Simulation summary

Calculations on SiF2CH3 on Mo(110) with rev-vdW-DF2 yield a shortest Si–Mo bond length between adsorbate and surface of 2.52 angstrom, a shortest F–Mo bond length between adsorbate and surface of 2.39 angstrom, an intramolecular C–H bond length of the adsorbed species of 1.10 angstrom, an intramolecular C–Si bond length of the adsorbed species of 1.86 angstrom and an intramolecular Si–F bond length of the adsorbed species of 1.70 angstrom.

Calculations on SiFI2 adsorbed on Si-terminated tetragonal MoSi2(112) with rev-vdW-DF2 yield a shortest Si–Mo bond length between adsorbate and surface of 2.45 angstrom, a shortest Si_ads–Si_surf distance of 2.79 angstrom, a shortest I–Si bond length between adsorbate and surface of 2.76 angstrom, an intramolecular F–Si bond length of the adsorbed species of 1.62 angstrom and a maximum Si-I bond length within the adsorbate of 2.70 angstrom.